With MACE-MPA-0 (machine-learned potential), we obtain for Ba5BiO2Sb (space group Cm, No. 8) a shear sound speed (polycrystalline) of 1.620 km s⁻¹ and a θD from the mean sound velocity of 163.1 K. With r²SCAN, we obtain for a neutral missing Ti atom (v_Ti) (next to 8 Ru) in CuRu4Ti5 (space group P4/m, No. 83) (30-atom supercell, elemental reference states) an E_f of 3.52 eV. Calculations on a Cr dopant on a Ge site (Cr_Ge) in GeNi2O4 (space group Fd-3m, No. 227) (site fraction 1/4) with GGA-PBEsol (remark: doubtful) yield a total spin magnetic moment of the cell of 14 μB and a maximum local spin moment of 1.527 μB. With GGA-PBEsol, we obtain for neutral Cu on the S site (Cu_S) in BaCu3S3 (space group Pm-3n, No. 223) (28-atom supercell, elemental reference states) an E_f of 2.88 eV. Calculations on a neutral Al vacancy (next to 10 Al and 1 Ru) in RuNiAl12 (space group Amm2) (42-atom cell, from the pure elements) with optB88-vdW (remark: doubtful: it includes the strain energy of another functional's geometry) yield an E_f of -0.64 eV. Calculations on a vanadium dopant on a Bi site in rhombohedral AlBiO3 (space group R3c, No. 161) (site fraction 1/8) with r²SCAN yield an a-axis length of 5.336 Å, a length of lattice vector c of 13.29 Å, an average bond length at the dopant site (6 nearest neighbors) of 2.154 Å and a per-atom volume change ΔV/V0 of -1.841 %. Calculations on Cd2SnSi2O8 (space group C2/m) with r²SCAN yield an a-axis length of 13.26 Å, a b-axis length of 3.077 Å and a length of lattice vector c of 10.04 Å. Calculations on Mn2NiPt6 (space group Fmmm, No. 69) with SOGGA (remark: not the ground state; doubtful: it includes the strain energy of another functional's geometry) yield a formation enthalpy of -0.24 eV/atom.